First-principles data

r²SCAN+rVV10//rev-vdW-DF2 gives the reaction cyclo[CH(O)CHCHCHCH]* → (Cp)* + O* on Ir(111) (remark: not checked against measurements) an energy change of the surface reaction, each species adsorbed on its own of -0.50 eV. HSE06 on r²SCAN+rVV10 geometries gives a t-HfO2 (001) slab in vacuum (P42/nmc, 6 cation layers) (indexed on a 3.6 × 3.6 × 5.2 Å cell, at +1.5% biaxial strain, bare) (remark: not checked against measurements) a relative energy of the identically strained bulk counterpart (unstrained monoclinic P21/c bulk taken as zero) of 183.4 meV per cation. scalar-relativistic r²SCAN predicts that a pair of neutral He and Os atoms in vacuum (lowest electronic state found, the interaction energy over the bare nuclei's repulsion) (remark: not checked against measurements) has a Coulomb screening function at an internuclear distance of 0.1 Å of 0.427, a Coulomb screening function at an internuclear distance of 0.125 Å of 0.364, a Coulomb screening function at an internuclear distance of 0.15 Å of 0.312, a Coulomb screening function at an internuclear distance of 0.2 Å of 0.230, a Coulomb screening function at an internuclear distance of 0.25 Å of 0.175 and a Coulomb screening function at an internuclear distance of 0.3 Å of 0.137. r2SCAN gives a Ga atom (bonded to 4 O; 3.26 Å from the defect) at an O vacancy (charge +2; the missing O was bonded to 2 In, 1 Ga and 1 Zn; nearest metals Zn at 2.0 Å, In at 2.2 Å, Ga at 2.3 Å, In at 2.6 Å and Zn at 3.1 Å) in a-In–Ga–Zn–O with cation ratio In:Ga:Zn = 4:2:3 (remark: not checked against measurements; a learned potential made the glass; without the cell's charged background, about 0.2 eV higher per unit of positive charge; with the core hole its sign may differ) an initial-state chemical shift of the Ga 1s binding energy from its mean in the defect-free film of 0.04 eV and an initial-state chemical shift of the Ga 1s XPS binding energy from the same atom's defect-free value of -0.31 eV. transition-state theory on r²SCAN+rVV10 gives the reaction O-H* + MoOF4 → O-MoF4(OH)* on TiN(111) surface with a full O monolayer at bulk-continuation N sites, one in three O present as O-H (0.93 nm² cell, gas at 10 Pa) (remark: this method missed its lab check on sticking probabilities; crowded by its periodic images; the adsorbed molecule is an ion) a log10 of the attempt frequency for reaction from the adsorbed state in s⁻¹ at 250 °C of 12.5 and a log10(k/s⁻¹) from the adsorbed state at 250 °C of 9.6. ωB97M-V/C-PCM//B3LYP-D4 gives Si-O bond breaking by HF + H3O⁺ (aqueous, SiO_xN_y cluster model Si(NHSiH3)(OSiH3)(OH)-OSiH3) (3 further explicit waters, etchant at 1 mol/L, its parts already together, associative path) (remark: this method missed its lab check; the change with temperature is unreliable) a lg(k/s⁻¹) per bond from Eyring theory at 80 °C and c(preassociated etchant) = 1 mol/L of 7.1. scalar-relativistic r²SCAN predicts that a pair of neutral Ti and Cs atoms in vacuum (lowest electronic state found, spin-unrestricted) has a ⟨S²⟩ value at R = 0.3 Å of 0.75, a ⟨S²⟩ value at R = 0.35 Å of 3.76, a ⟨S²⟩ value at R = 0.4 Å of 1.76, a ⟨S²⟩ value at R = 0.45 Å of 3.76, a ⟨S²⟩ value at R = 0.5 Å of 3.76 and a ⟨S²⟩ value at R = 0.6 Å of 3.76. r2SCAN predicts that Sn-substituted SiGe (F-43m, Ge-site dopant fraction 6.25%, dopant concentration 1.5×10²¹ cm⁻³) (ordered alloy, periodic array of neutral dopants, at the undoped r2SCAN lattice, no spin-orbit coupling) (remark: not checked against measurements) has a valence-band shift ΔEv relative to the undoped crystal, aligned at the host cores of 0.047 eV, a spectral weight PKm(k) of the valence band edge state of 98 %, a Sn character of the VBM of 5.8 %, a doping-induced conduction band edge shift (aligned at the host cores) of 0.006 eV, a fraction of spectral weight preserved at the conduction band edge of 99 % and a tin character of the conduction band edge of 3.9 %. PBEsol with a finer k-mesh on r²SCAN+rVV10 geometries gives a shorted capacitor of polar (Pca21) ZrO2 (001) between CoAl(110) electrodes (8 cation planes thick, CsCl-type CoAl strained to fit the film, abrupt single-domain model, polarization counted from cubic fluorite) (remark: the same calculation in r2SCAN+rVV10 missed its lab check; the electrode is strained by up to 6.5%; sensitive to spin; includes any change in the interface's bonding) a ΔΦB for electrons (P away from electrode − P toward electrode) of -0.72 eV. B2GP-PLYP-D3(BJ)//ωB97X-D3(BJ) gives gaseous Rh(C2H4)⁻ (singlet, anion of: (ethylene)rhodium) a S–T gap E_triplet − E_singlet (without ZPVE) of 0.14 eV. r²SCAN+rVV10 predicts that the etch step (*Si)Ge(OH)3 + HF(g) → *SiH + GeF(OH)3(g) (HF breaking the last Ge-Si back bond) on Si(111), with one H on each top Si atom (1.15 nm² cell) has a Ge-F distance at the transition state (a bond that the reaction forms) of 2.10 Å, a Si-H distance at the transition state (a bond that the reaction forms) of 1.73 Å, a scissile F–H bond length in the transition structure of 1.35 angstrom, a scissile Ge–Si bond length in the transition structure of 2.74 angstrom and a lower limit for the imaginary reaction-coordinate frequency of the activated complex of 924 cm^-1. PBE0-D3(BJ)//ωB97X-D3(BJ) gives the gas-phase dissociative electron attachment e⁻ + SiF(NMe2) → Si(NMe2)⁻ + F (remark: not checked against measurements; a ground state's spin is unsure) a thermochemical reaction threshold ΔE(0 K) of 5.88 eV. rev-vdW-DF2 gives CH3CH* on γ-TiAl(110) with Al termination a net atoms-in-molecules (AIM) charge of the adsorbate of -1.46 e, a work function change upon adsorption at one adsorbate per 1.37 nm² of -0.22 eV and a highest harmonic vibrational frequency of the adsorbate of 3011 cm^-1. optB86b-vdW on r²SCAN geometries predicts that Fe diffusion via vacancies in nickel silicide NiSi in Pnma (on Ni's site, paired with a vacancy of Ni, axes b < a < c, rich limits set by the pure elements or spontaneous vacancies, ignoring other compounds) (remark: the same calculation in r2SCAN missed its lab check; an upper bound; diffusion in real samples may be far faster) has an activation energy for diffusion including vacancy formation in the nickel-rich limit of 4.54 eV and an activation energy for diffusion including vacancy formation in the silicon-rich limit of 3.56 eV. PBE0-D3(BJ)/SMD//B3LYP-D4 with 12 explicit outer waters gives the reaction of [Ag(H2O)4]⁺ with C3H3N2⁻ in water yielding dissolved [Ag(C3H4N2)(OH)] plus 3 H2O (ligand, in any protonation state: imidazole) (remark: the same calculation in ωB97M-V/SMD missed its lab check; the method's mean absolute error on like measurements is 2.2 log units) a log K for binding at 25 °C of 8.5. CCSD(T)//ωB97X-D3(BJ) gives F atom loss from gaseous SiFClI2 to form SiClI2 (remark: not checked against measurements) a ΔE_diss(0 K) of 6.33 eV. r²SCAN+rVV10 predicts that the etch step (*CH2)(*O)2SiF + H2O(g) → (*CH2)(*O)SiF(OH) + *OH (H2O breaking the Si-O back bond; CH2 in place of one of the site's O neighbours) on low-cristobalite SiO2(101) carrying 4.9 single silanol (≡Si–OH) sites per nm² (1.63 nm² cell) (remark: not checked against measurements) has an initial-state adsorption energy Ead (negative for binding) of -0.67 eV, a ΔE (separated reactants → product) of -0.10 eV and a ΔE_rxn (separated reactants → product, best site found) of -0.18 eV. rev-vdW-DF2 gives Me2NSiH3 on a clean Ni(111) surface (coverage 1.20 per nm², reacted: split into SiC2H8N (on Ni) and H (on Ni), 1 Si-H bond opened) (remark: the same calculation in r2SCAN+rVV10 missed its lab check) a reactive adsorption energy from the gas (negative if exothermic) of -2.64 eV. ωB97M-V//ωB97X-D3(BJ) predicts that the gas-phase dissociation SiMe3(OH)⁺ → SiMe3 + OH⁺ (remark: not checked against measurements) has a ΔE_diss(0 K) of 9.28 eV. scalar-relativistic r²SCAN predicts that an isolated pair of neutral Kr and Nb atoms (lowest electronic state found, spin-unrestricted) has a ⟨S²⟩ value at R = 2.2 Å of 8.76, a ⟨S²⟩ value at R = 2.4 Å of 8.75, a ⟨S²⟩ value at R = 2.6 Å of 8.75 and a ⟨S²⟩ value at R = 2.8 Å of 8.75. HSE06 on r²SCAN geometries gives an O atom (bonded to 3 In and 1 Zn; 2.90 Å from the defect) at an O vacancy (charge 0; the missing O was bonded to 2 In and 1 Ga; nearest metals In at 1.5 Å, Ga at 1.9 Å, Zn at 3.0 Å, In at 3.1 Å and Ga at 3.4 Å) in InGaZnO4 in a low-density amorphous state at 4.75 g/cm³ (remark: such values missed their lab check; a learned potential made the glass; includes a lasting rearrangement of the glass; the sign means little, as η is near 1) a ¹⁷O QCC (C_Q) of 2.51 MHz. harmonic transition-state theory on r²SCAN+rVV10//rev-vdW-DF2 gives the formation of cyclo[C(CH2CH2)CHCHCHCH]* and OH* from adsorbed ethylcyclopentadienyl and O* on Ru(10-11) (remark: the same calculation in rev-vdW-DF2 missed its lab check on barriers) a common logarithm of the rate constant of the forward reaction in s⁻¹ per site, at 200 °C and unit coverages of -2.6, a common logarithm of the rate constant of the forward reaction in s⁻¹ per site, at 300 °C and unit coverages of 0.1, a common logarithm of the rate constant of the forward reaction in s⁻¹ per site, at 400 °C and unit coverages of 2.0 and a 300 °C reverse rate constant per site at unit coverages, log10(k/s⁻¹) of 2.0. scalar-relativistic r²SCAN gives an isolated pair of neutral Si and Y atoms (lowest electronic state found) a relative energy E_rel of the second-lowest vs. the lowest electronic configuration found at 1.2 Å of 0.15 eV, a relative energy E_rel of the second-lowest vs. the lowest electronic configuration found at 1.3 Å of 0.31 eV, a relative energy E_rel of the second-lowest vs. the lowest electronic configuration found at 1.4 Å of 0.64 eV, a relative energy E_rel of the second-lowest vs. the lowest electronic configuration found at 1.5 Å of 0.88 eV, a relative energy E_rel of the second-lowest vs. the lowest electronic configuration found at 2 Å of 0.68 eV and a relative energy E_rel of the second-lowest vs. the lowest electronic configuration found at 2.2 Å of 0.20 eV. CCSD(T)//ωB97X-D3(BJ) predicts that the polar dissociation of an isolated GeCl2I molecule to GeCl2⁺ and I⁻ by electron impact (remark: not checked against measurements) has a thermochemical reaction threshold ΔE(0 K) of 7.93 eV. r2SCAN gives an O atom (neighbours Ga at 1.84 Å (which has 4 O), Zn at 1.95 Å (4 O), Ga at 1.96 Å (5 O); 2.96 Å from the defect) at an O vacancy (charge 0; the missing O was bonded to 1 In, 1 Ga and 2 Zn; nearest metals In at 1.4 Å, Zn at 1.8 Å, Zn at 2.6 Å, Ga at 3.0 Å and Ga at 3.6 Å) in a-In–Ga–Zn–O with cation ratio In:Ga:Zn = 3:1:2 (remark: such values missed their lab check; a learned potential made the glass) a ¹⁷O QCC (C_Q) of 6.06 MHz and a quadrupolar asymmetry parameter ηQ of 0.53. ωB97M-V//ωB97X-D3(BJ) gives gaseous NHBr (name: bromohydridonitrogen) (remark: not checked against measurements) an IE_v of 10.40 eV, a vertical electron affinity EA_v of 1.24 eV, an adiabatic electron affinity EA_ad (anion fragments into a weakly bound complex) of 1.60 eV and a vertical detachment energy of the anion (weakly bound fragments) of 3.76 eV. rev-vdW-DF2 predicts that the CH3* adlayer on β-Mo2N(001) (Mo/N termination) (1.08 nm² cell) (remark: not checked against measurements; the surface itself rearranges) has a mean energy of adsorption per adsorbed species at 13.0 nm⁻² (more negative = stronger binding, zero = unbound) of -1.26 eV. DD-r²SCAN predicts that interstitial Si in β-Si3N4 in P63/m (in its lowest form at each charge) (remark: not checked against measurements) has a defect relaxation volume in charge state +1 at EF = E_VBM of 4.4 Å^3 and a charge-state +1 relaxation volume, Fermi level pinned to the conduction band edge of 6.7 Å^3. r²SCAN-D4//ωB97X-D3(BJ) predicts that SiBr2I⁻ formation by electron attachment to gas-phase SiHBr2I with loss of a neutral hydrogen atom (remark: not checked against measurements) has a thermochemical reaction threshold ΔE(0 K) of 0.48 eV. B2GP-PLYP-D3(BJ)//ωB97X-D3(BJ) predicts that the gas-phase DEA channel AsH(OH) + e⁻ → AsH⁻ + OH (remark: not checked against measurements) has a thermochemical reaction threshold ΔE(0 K) of 2.27 eV. r²SCAN+rVV10 gives tetrakis(dimethylamido)hafnium adsorbed on a full inhibitor layer of 3-hexyne (bound by hexyne → C6H9* + H*; 2.6 per nm²), less one molecule per cell, on clean C54-TiSi2(001) (1.57 nm² cell) (remark: the slab has a lower form) a shortest adsorbate–surface Hf–Si distance (Hf of the adsorbate, Si of the surface) of 3.00 angstrom, a shortest adsorbate–surface N–Ti distance (N of the adsorbate, Ti of the surface) of 2.16 angstrom, a vertical position of the precursor's Hf atom relative to the topmost non-hydrogen atom of the unperturbed layer, positive above of -0.8 angstrom and a Bader charge of the adsorbate of -0.12 e. PBE0-D3(BJ)/SMD//B3LYP-D4 gives the cleavage of the Si-N bond in Si(NH2)2F-NHSiH3 (a Si3N4 model cluster) by aqueous F⁻ (4 further explicit waters, etchant at 1 mol/L, associative path) (remark: this method missed its lab check; probably overstates the barrier, as another protonated group would leave first; ωB97M-V's Si-N barriers are far below those from measured etch rates) an activation free energy at 25 °C (largest rise from the reactants or any earlier minimum) of 81.2 kJ/mol and a log10 of the Eyring rate constant per bond (s⁻¹) at 25 °C and 1 M etchant of -1.4.